DFT results

[optPBE-vdW] intermetallic MgTiCu₄ (space group F4̄3m, no. 216): formation energy = -0.07 eV per atom
[PET-OMat-S (machine-learned potential)] ordered Ta₁.₅Nb₀.₅Co (space group Fmm2, no. 42): formation energy = -0.22 eV per atom
[HSE06 hybrid DFT] In3AlN3P (space group P3m1) (remark: doubtful: it includes the strain energy of another functional's geometry): formation energy = -0.13 eV per atom
[r2SCAN meta-GGA] Ba₃Sb₂O₈ (space group R3̄m, no. 166): formation energy = -2.33 eV per atom
[DFT (PBEsol)] intermetallic Sc₂Ni₂Sn (space group Immm, no. 71): formation energy = -0.61 eV per atom
[BEEF-vdW] B₅N₂SbPAs (space group Cm, no. 8): formation energy = 0.14 eV per atom
[HSE06 hybrid DFT] intermetallic Ir₆Zn₃ZrAl₂ (space group Immm, no. 71): formation energy = -0.79 eV per atom
[SOGGA] InScO3 (space group R3c): formation energy = -2.57 eV per atom
[DFT (PBEsol)] InSb₃P₂As₂ (space group Cm, no. 8): formation energy = 0.13 eV per atom
[HSE06 hybrid DFT] intermetallic Y₂AlAg (space group Fm3̄m, no. 225): formation energy = -0.44 eV per atom
[WC] HgAl₄Sb₄S (space group R3m, no. 160) (remark: doubtful: it includes the strain energy of another functional's geometry): formation energy = -0.22 eV per atom
[RPA@r²SCAN] intermetallic TiMnGa (space group I4mm, no. 107) (remark: doubtful: it includes the strain energy of another functional's geometry): formation energy = -0.37 eV per atom
[PET-OMAD-S (machine-learned potential)] intermetallic Ta₃Ru (space group Pm3̄n, no. 223): formation energy = -0.24 eV per atom
[PET-OMat-S (machine-learned potential)] palladium tin antimonide PdSnSb₂ (space group Cmmm, no. 65): formation energy = -0.19 eV per atom
[r2SCAN meta-GGA] SrMgHgN2 (space group I4mm): formation energy = -0.25 eV per atom
[r²SCAN+D3(BJ)] rubidium potassium zinc oxide RbKZnO₂ (space group I4mm, no. 107) (remark: doubtful: it includes the strain energy of another functional's geometry): formation energy = -1.44 eV per atom
[r2SCAN meta-GGA] Ga₃BP₃Bi (space group Amm2, no. 38): formation energy = -0.19 eV per atom
[SevenNet-0 (machine-learned potential)] Zn2ScGa3O8 (space group R-3m): formation energy = -2.07 eV per atom
[r2SCAN meta-GGA] Na2SnZrSe3S (space group Pm): formation energy = -1.28 eV per atom
[r2SCAN meta-GGA] Na4TlI5 (space group Immm): formation energy = -1.44 eV per atom
[r²SCAN+D3(BJ)-ATM+SOC] ordered Ba₀.₅Sr₀.₅Sn₀.₅Ge₀.₅ (space group Amm2, no. 38): formation energy = -0.77 eV per atom
[PET-OMat-S (machine-learned potential)] intermetallic Ni₅Ag (space group P4/mmm, no. 123): formation energy = 0.12 eV per atom
[DFT-LDA] TiVW2N4 (space group Pmm2) (remark: doubtful: it includes the strain energy of another functional's geometry): formation energy = -1.46 eV per atom
[DFT (PBEsol)] TiTaWCu (space group F-43m): formation energy = 0.03 eV per atom
[DFT (PBEsol)] potassium aluminum niobium oxide KAl₂NbO₆ (space group R3, no. 146): formation energy = -2.64 eV per atom
[r2SCAN meta-GGA] dinickel boride (Ni₂B) (space group P6̄2m, no. 189): formation energy = -0.22 eV per atom; vs lab value: Ni2B (tetragonal, I4/mcm): formation enthalpy = -63.8 kJ/mol (298 K)
[HSE06 hybrid DFT] Ti4InGa (space group C2/m): formation energy = -0.28 eV per atom
[SCAN] iron palladium carbide Fe₃PdC (space group Pm3̄m, no. 221): formation energy = 0.02 eV per atom
[MACE-MPA-0 (machine-learned potential)] K₃ClBr₂ (space group P3̄m1, no. 164): formation energy = -1.94 eV per atom
[RPA@r²SCAN] intermetallic NbAl₂ (space group P2/m, no. 10): formation energy = -0.25 eV per atom
[PET-OMat-S (machine-learned potential)] intermetallic RuRhPt₄Al₆ (space group I4/mmm, no. 139): formation energy = -0.95 eV per atom
[r2SCAN meta-GGA] intermetallic TaNbPd (space group P4/nmm, no. 129): formation energy = -0.27 eV per atom